[r2SCAN] orthorhombic CaPbSr (Pnma, no. 62): square root of the a-axis mean-square displacement of Sr at 298 K = 0.121 angstrom, √⟨u_b²⟩ of Sr at 298 K = 0.132 angstrom, r.m.s. amplitude of thermal vibration of Sr along the c-axis at T = 298 K = 0.125 angstrom, square root of the a-axis mean-square displacement of Ca at 298 K = 0.127 angstrom, √⟨u_b²⟩ of Ca at 298 K = 0.111 angstrom, r.m.s. amplitude of thermal vibration of Ca along the c-axis at T = 298 K = 0.113 angstrom
[r2SCAN] AuCrSnSe3 (Cmcm), at 300 K: cubic force at classical thermal amplitudes (% of harmonic) = 23, percent of heat-carrying phonon scattering due to four-phonon processes = 14, percentage contribution of tunneling to thermal conductivity = 4
[r2SCAN] B2 RhSc (Pm-3m, no. 221): maximum phonon frequency = 330 1/cm, average phonon frequency = 178 1/cm, Debye temperature from the first moment of the phonon density of states = 342 K, largest gap in the phonon spectrum = 0 1/cm, zero-point energy = 33.1 meV per atom, heat capacity per unit mass at constant volume and 298 K = 0.315 J g⁻¹ K⁻¹ [observed: Debye temperature = 409 K (CsCl type, calorimetric, extrapolated to 0 K)]
[r2SCAN] trigonal lithium strontium orthosilicate (P3121, no. 152): powder d_eff = 0.12 pm/V, largest nonlinear optical coefficient d with fundamental and second harmonic polarised in the same direction = 0.17 pm/V, Miller's ratio = 0.019 pm/V
[r2SCAN] CsCl-type InY: superconducting Tc for a Coulomb pseudopotential of 0.10 = 0.00 K, superconducting Tc for a Coulomb pseudopotential of 0.16 = 0.00 K
[r²SCAN+rVV10] monoclinic AgP2S6V (P2/c, no. 13): maximum phonon frequency = 654 1/cm, average phonon frequency = 255 1/cm, Debye temperature from the first moment of the phonon density of states = 490 K, largest gap in the phonon spectrum = 76 1/cm, zero-point energy = 47.5 meV per atom, heat capacity per unit mass at constant volume and 298 K = 0.516 J g⁻¹ K⁻¹
[r2SCAN] orthorhombic potassium zirconate (Pnma, no. 62), at 300 K: κ_lat = 2.0 W/m-K, κL (isotopically pure) = 2.0 W/m-K, κL at 100 nm grain size = 1.8 W/m-K, thermal diffusivity due to phonons = 1.0 mm²/s, constant-volume volumetric heat capacity ρc_v = 1.96 MJ/(m³ K), heat-capacity-weighted anharmonic linewidth (% of frequency) = 4.8
[r2SCAN] triclinic PbC4NH5S2 (P-1, no. 2): maximum polar-mode LO frequency ωLO = 3474 1/cm
[r2SCAN] trigonal HfLaO6Sb (P-31c, no. 163): F_vib(50 K) = 64 meV per atom, F_vib(100 K) = 62 meV per atom, F_vib(200 K) = 52 meV per atom, F_vib(298 K) = 34 meV per atom, F_vib(600 K) = -58 meV per atom, F_vib(1000 K) = -234 meV per atom
[HSE06] Ca3CuRhO6 (C2/c), O 1s core level: electron binding energy with the valence band edge Ev taken as zero = 527.05 eV
[HSE06 + spin-orbit coupling] monoclinic AuO3Sb (C2/m, no. 12): undoped Seebeck coefficient along the third-best conducting direction at 300 K = -271 uV/K, undoped Seebeck coefficient along the third-best conducting direction at 600 K = -154 uV/K, undoped Seebeck coefficient along the third-best conducting direction at 900 K = -118 uV/K
[r2SCAN] monoclinic LiO2Y, at 600 K: median mean free path of heat carriers = 14 nm, median phonon group velocity (heat-carrying modes) = 3.2 km/s, κ-weighted median phonon relaxation time = 4.1 ps
[r²SCAN + spin-orbit coupling] tetragonal ordered CdSn0.5Si0.5As2 (I-4, no. 82), holes in the valence band (remark: The undoped crystal's own electrons and holes change the coefficient by 10 μV/K or more up to 10¹⁸ per cm³ at 600 K and up to 10¹⁹ at 900 K, and the second set's often at heavier doping and lower temperature too. Those values hang on the gap, and on giving electrons and holes the same relaxation time. r2SCAN usually makes a gap too narrow. HSE06 gives these bands a gap of 0.89 eV): maximum S²σ/τ at 300 K for abs(S) ≥ 100 μV/K = 9.6 ×10¹⁰ W/(m K² s)
[r²SCAN and HSE06] RbEu3F10 (Fm-3m): static dielectric constant = 9.5
[r2SCAN] monoclinic LaMgO6SrTa (Pc, no. 7), at 300 K: phonon frequency below which 50% of the heat is carried = 51 1/cm, phonon frequency below which 90% of the heat is carried = 193 1/cm
[r²SCAN+U] triclinic CaNiO7P2 (P-1, no. 2), at 600 K: intragranular κ_lat along the a axis (grain size 100 nm) = 1.6 W/m-K, intragrain lattice thermal conductivity along b for a grain size of 100 nm = 2.1 W/m-K, κL along c in a single 100 nm grain = 1.8 W/m-K